Calculated properties

Compound  System  Functional  Remark  Result
pristine Ru(0001)  reaction Hf(NMe2)4 → Hf(NMe2)3* + NMe2* (Hf(NMe2)4 = tetrakis(dimethylamido)hafnium) at a full inhibitor layer of CF3C2H4SH (bound by CF3C2H4SH → C3H4SF3* + ½ H2; 5.7 per nm²), 1.57 nm² cell, gas at 10 Pa  transition-state theory on optB88-vdW//r2SCAN+rVV10  not checked against measurements; a surface atom is drawn up, over an unknown barrier; from a constrained structure, not a true saddle; the final products' energy is unknown; the inhibitors move aside, over an unknown barrier; with estimated vibrations  log10 of the net rate per site in s⁻¹, ignoring competing reactions (150 °C) -82.8; log10 of the net rate per site in s⁻¹, ignoring competing reactions (250 °C) -68.3; log10 of the net rate per site in s⁻¹, ignoring competing reactions (350 °C) -58.3
a-HfO₂ slab with 6.7 surface OH per nm²  reaction [C5H7O2]* + MoCl5 → Cl* + [C5H7O2]MoCl4* at a full inhibitor layer of acetylacetone (enol) (bound by Hacac + OH* → C5H7O2* + H2O; 3.3 per nm²), 1.19 nm² cell, gas at 10 Pa  transition-state theory on r2SCAN+rVV10  not checked against measurements; an electron may have moved between the precursor and the surface; one patch of a glass that a learned potential made; the adsorbed precursor is ionized, so this holds only at about one per cell; the product can fall back, so it assumes a further step that takes 1 s; with estimated vibrations  log10 of the net rate per site in s⁻¹, ignoring competing reactions (250 °C) -13.7; log10 of the net rate per site in s⁻¹, ignoring competing reactions (400 °C) -13.8; log10 of the net rate per site in s⁻¹, ignoring competing reactions (550 °C) -13.8
bare Mo(110)  reaction Mo(CO)6 → Mo(CO)5* + CO* at a full inhibitor layer of octylphosphonic acid (bound by OctPO3H2 → PC8H18O3* + ½ H2; 5.9 per nm²), 1.54 nm² cell, gas at 10 Pa  transition-state theory on r2SCAN+rVV10  not checked against measurements; from a constrained structure, not a true saddle; the final products' energy is unknown; the inhibitors move aside, over an unknown barrier; with estimated vibrations  log10 of the net rate per site in s⁻¹, ignoring competing reactions (150 °C) -161.6; log10 of the net rate per site in s⁻¹, ignoring competing reactions (250 °C) -131.4; log10 of the net rate per site in s⁻¹, ignoring competing reactions (350 °C) -110.9
wurtzite CoO(0001) with 5.7 bridging OH per nm² (a model of cobalt's native oxide)  reaction Mo(cht)(CO)3 → Mo(cht)(CO)2* + CO (Mo(cht)(CO)3 = tricarbonyl(cycloheptatriene)molybdenum), 1.40 nm² cell, gas at 10 Pa  transition-state theory on r2SCAN+rVV10  this method missed its lab check on sticking probabilities; an approximate top, which may be no true saddle; includes a rearrangement of the surface; the adsorbed molecule has a nearly broken bond; the saddle may be that of another motion  log10 of the net rate per site in s⁻¹, ignoring competing reactions (150 °C) -7.9; log10 of the net rate per site in s⁻¹, ignoring competing reactions (250 °C) -5.1; log10 of the net rate per site in s⁻¹, ignoring competing reactions (350 °C) -4.2; log10 of the net rate per site in s⁻¹, ignoring competing reactions (450 °C) -3.5
amorphous Si3N4 with 4.3 NH2 and 4.3 NH per nm²  reaction [C2H4S2]H* + Hf(NMe2)4 → [C2H4S2]Hf(NMe2)3* + HNMe2 (Hf(NMe2)4 = tetrakis(dimethylamido)hafnium) at a full inhibitor layer of 1,2-ethanedithiol (bound by ethanedithiol + NH2* → C2H5S2* + NH3; 3.4 per nm²), less one molecule per cell,, 1.16 nm² cell, gas at 10 Pa  transition-state theory on HSE06-D3(BJ)//r2SCAN+rVV10  not checked against measurements; its edge-sharing tetrahedra may be unusually reactive; one patch of a glass that a learned potential made; the reference layer relaxed to a lower form; the slab has a lower form; with estimated vibrations  log10 of the net rate per site in s⁻¹, ignoring competing reactions (150 °C) 4.1; log10 of the net rate per site in s⁻¹, ignoring competing reactions (250 °C) 3.3; log10 of the net rate per site in s⁻¹, ignoring competing reactions (350 °C) 2.3
pristine Cu(111)  reaction [C6H6N]* + SiH3(NSi2H6) → NSi2H6* + [C6H6N]SiH3 at a full inhibitor layer of aniline (bound by aniline → C6H6N* + ½ H2; 5.4 per nm²), less one molecule per cell,, 1.48 nm² cell, gas at 10 Pa  transition-state theory on optB88-vdW//r2SCAN+rVV10  not checked against measurements; a higher saddle may lie on the way; from a constrained structure, not a true saddle; other bonds change too; the by-product is still bonded; the top may be a constrained point on the way into the layer; with estimated vibrations  log10 of the net rate per site in s⁻¹, ignoring competing reactions (150 °C) -27.2; log10 of the net rate per site in s⁻¹, ignoring competing reactions (250 °C) -22.0; log10 of the net rate per site in s⁻¹, ignoring competing reactions (350 °C) -18.4
pristine W(110)  reaction HfCl4 → HfCl3* + Cl* at a full inhibitor layer of 1,2-ethanedithiol (bound by ethanedithiol → C2H5S2* + ½ H2; 3.4 per nm²), less one molecule per cell,, 1.48 nm² cell, gas at 10 Pa  transition-state theory on optB88-vdW//r2SCAN+rVV10  not checked against measurements; an unconfirmed saddle; the product can fall back, so it assumes a further step that takes 1 s; with estimated vibrations  log10 of the net rate per site in s⁻¹, ignoring competing reactions (150 °C) -4.1; log10 of the net rate per site in s⁻¹, ignoring competing reactions (250 °C) -3.2; log10 of the net rate per site in s⁻¹, ignoring competing reactions (350 °C) -2.6
methylated amorphous SiO₂ with 2.8 × 10¹⁴ Si-CH₃/cm² and 1.4 × 10¹⁴ OH/cm² (SiOCH model)  reaction O-H* + Co(iPr-amd)2 → O-Co(iPr-amd)* + HiPr-amd (Co(iPr-amd)2 = bis(N,N'-diisopropylacetamidinato)cobalt) at a full inhibitor layer of (dimethylamino)trimethylsilane (bound by SiMe3(NMe2) + H* → SiC3H9* + C2H7N; 0.7 per nm²), 1.45 nm² cell, gas at 10 Pa  transition-state theory on rev-vdW-DF2//r2SCAN+rVV10  not checked against measurements; from a constrained structure, not a true saddle; its electronic state is in doubt; one patch of a glass that a learned potential made; the slab may have a lower form; with estimated vibrations  log10 of the net rate per site in s⁻¹, ignoring competing reactions (150 °C) -2.9; log10 of the net rate per site in s⁻¹, ignoring competing reactions (250 °C) -2.9; log10 of the net rate per site in s⁻¹, ignoring competing reactions (350 °C) -3.1
amorphous Al₂O₃ with adsorbed O-Ru(C₆H₆)(chd·H)* (OH density 7.2 per nm²) from the addition of Ru(C₆H₆)(chd) to O-H* with no gas-phase byproduct  reaction Ru(C6H6)(chd·H)* + H2 → Ru(chd·H)(H2)* + C6H6 (with the co-reactant's H-H bond parted), 1.11 nm² cell, gas at 10 Pa  transition-state theory on rev-vdW-DF2//r2SCAN+rVV10  not checked against measurements; a higher saddle may lie on the way; a lower path may exist; one patch of a glass that a learned potential made; the slab has a lower form; with estimated vibrations  log10 of the net rate per site in s⁻¹, ignoring competing reactions (150 °C) -7.5; log10 of the net rate per site in s⁻¹, ignoring competing reactions (250 °C) -5.4; log10 of the net rate per site in s⁻¹, ignoring competing reactions (350 °C) -3.9; log10 of the net rate per site in s⁻¹, ignoring competing reactions (450 °C) -2.8
clean TiN(100)  reaction Si2Cl6 → Si(SiCl3)Cl2* + Cl* at a full inhibitor layer of butanethiol (bound by BuSH → C4H9S* + ½ H2; 5.6 per nm²), less one molecule per cell,, 1.78 nm² cell, gas at 10 Pa  transition-state theory on rev-vdW-DF2//r2SCAN+rVV10  not checked against measurements; a product has no bond to the surface, and might desorb; from a constrained structure, not a true saddle; includes a rearrangement of the surface; other bonds change too; the inhibitors move aside, over an unknown barrier; the product can fall back, so it assumes a further step that takes 1 s; the reference layer relaxed to a lower form; the top may be a constrained point on the way into the layer; with estimated vibrations  log10 of the net rate per site in s⁻¹, ignoring competing reactions (250 °C) -15.0; log10 of the net rate per site in s⁻¹, ignoring competing reactions (400 °C) -14.8; log10 of the net rate per site in s⁻¹, ignoring competing reactions (550 °C) -14.6
Si(100)-(2×1), with one H on each dimer atom, carrying the product of Si-H* + MoO2Cl2 → Si-MoO2Cl* + HCl (with one of its O inserted into a bond of the surface)  reaction MoOCl(μ-O)* + H2 → MoHO(μ-O)* + HCl, 1.18 nm² cell, gas at 10 Pa  transition-state theory on rev-vdW-DF2//r2SCAN+rVV10  not checked against measurements; a barrierless path may exist; a lower path may exist; a spin crossing wasn't calculated; a structure isn't fully relaxed; the precursor's own reaction is doubtful  log10 of the net rate per site in s⁻¹, ignoring competing reactions (150 °C) -13.9; log10 of the net rate per site in s⁻¹, ignoring competing reactions (250 °C) -10.2; log10 of the net rate per site in s⁻¹, ignoring competing reactions (350 °C) -7.8; log10 of the net rate per site in s⁻¹, ignoring competing reactions (450 °C) -6.1
bare Pt(111)  reaction Hf(MeCp)2Me(OMe) → Hf(MeCp)2(OMe)* + Me* (Hf(MeCp)2Me(OMe) = methoxo(methyl)bis(methylcyclopentadienyl)hafnium), 1.07 nm² cell, gas at 10 Pa  transition-state theory on optB88-vdW//r2SCAN+rVV10  r2SCAN+rVV10 missed its lab check on sticking probabilities; a higher saddle may lie on the way; an approximate top, which may be no true saddle; its electronic state is in doubt; the saddle may be that of another motion; with estimated vibrations  log10 of the net rate per site in s⁻¹, ignoring competing reactions (150 °C) 4.1; log10 of the net rate per site in s⁻¹, ignoring competing reactions (250 °C) 4.1; log10 of the net rate per site in s⁻¹, ignoring competing reactions (350 °C) 4.0; log10 of the net rate per site in s⁻¹, ignoring competing reactions (450 °C) 4.0
hydroxylated wurtzite ZnO(0001), with 5.6 bridging OH per nm²  reaction O-[C3H9Si]* + MoCl5 → O-MoCl4* + [C3H9Si]Cl at a full inhibitor layer of (dimethylamino)trimethylsilane (bound by SiMe3(NMe2) + H* → SiC3H9* + C2H7N; 2.8 per nm²), 1.44 nm² cell, gas at 10 Pa  transition-state theory on HSE06-D3(BJ)//r2SCAN+rVV10  not checked against measurements; a surface atom is drawn up, over an unknown barrier; from a constrained structure, not a true saddle; its electronic state is in doubt; may be too low, as electrons probably enter the slab's coarsely sampled conduction band; other bonds change too; the polar slab has an unscreened field; the top may be a constrained point on the way into the layer; with estimated vibrations  log10 of the net rate per site in s⁻¹, ignoring competing reactions (250 °C) -14.9; log10 of the net rate per site in s⁻¹, ignoring competing reactions (400 °C) -11.9; log10 of the net rate per site in s⁻¹, ignoring competing reactions (550 °C) -9.9
hexagonal-phase La₂O₃(0001) hydroxylated to 10.0 OH groups/nm²  reaction O-H* + Ru(EtCp)2 → O-Ru(EtCp)* + EtCpH (Ru(EtCp)2 = bis(ethylcyclopentadienyl)ruthenium) at a full inhibitor layer of butanethiol (bound by BuSH + OH* → C4H9S* + H2O; 5.8 per nm²), 1.20 nm² cell, gas at 10 Pa  transition-state theory on r2SCAN+rVV10  not checked against measurements; crowded by its periodic images; from a constrained structure, not a true saddle; the final products' energy is unknown; the slab has a lower form; the surface has many forms, and lower ones may exist; with estimated vibrations  log10 of the net rate per site in s⁻¹, ignoring competing reactions (150 °C) -144.5; log10 of the net rate per site in s⁻¹, ignoring competing reactions (250 °C) -117.2; log10 of the net rate per site in s⁻¹, ignoring competing reactions (350 °C) -98.6
amorphous Si2N2O with 1.7 NH2, 3.4 OH and 3.4 NH per nm²  reaction N-H* + Mo(PhEt)2 → N-Mo(PhEt)(PhEt·H)* (Mo(PhEt)2 = bis(ethylbenzene)molybdenum), 1.18 nm² cell, gas at 10 Pa  transition-state theory on rev-vdW-DF2//r2SCAN+rVV10  this method missed its lab check on sticking probabilities; a lower path may exist; crowded by its periodic images; its edge-sharing tetrahedra may be unusually reactive; one patch of a glass that a learned potential made; the product can fall back, so it assumes a further step that takes 1 s; the slab has a lower form; with estimated vibrations  log10 of the net rate per site in s⁻¹, ignoring competing reactions (150 °C) -26.0; log10 of the net rate per site in s⁻¹, ignoring competing reactions (250 °C) -23.9; log10 of the net rate per site in s⁻¹, ignoring competing reactions (350 °C) -22.5; log10 of the net rate per site in s⁻¹, ignoring competing reactions (450 °C) -21.4